formula, space group, theory, calculated band-gap energy [eV]
LaSi3, "Pmmn, No. 59", HSE12s, 0.0